Mg7In in Fm-3m was studied in DFT (PBEsol), where its DOS within ~0.2 eV of EF equals 0.426 states/eV per atom, its polycrystalline shear modulus in the Voigt-Reuss-Hill approximation equals 22.17 GPa, its VRH Young's modulus equals 55.89 GPa, its second-order elastic constant C11 equals 60.41 GPa, its second-order elastic constant C12 equals 28.16 GPa and its second-order elastic constant C44 equals 27.44 GPa. Within HISS, CdRbClBr2 in P21/m is found to have a calculated min. direct gap of 4.891 eV.